r²SCAN predicts that Cs3RbIr2Cl2Br10 (space group Pmm2) (at 8 GPa) has a longest Cs–neighbour distance in the first coordination sphere of 3.482 Å and a volumetric change of -23.12 %.